Calculated properties

Within r2SCAN, Fe substituting for Co in ScCoSn4 (Fmmm) (1 in 4) (remark: doubtful: the k-mesh, or the interpolation on it, may be too coarse) is found to have an a of 9.135 Å and a unit-cell parameter b of 9.155 Å.